DFT results

compound & symmetry & case & method & remark & computed band gap [eV] \\
\hline
Sn2Pb2SSe3 & P3m1 & at 1.5 GPa & DFT (r2SCAN) & - & 0.92 \\
CoFeTaTi & F-43m, cubic & - & mBEEF & - & 0.00 \\
C6H4ClBi3 & P-1, triclinic & - & DFT (LDA) & doubtful: the gap is so narrow that the bands may be crossed or inverted & 0.11 \\
TiZr3HfO10 & R3m, rhombohedral & - & DFT (PBEsol) & - & 2.04 \\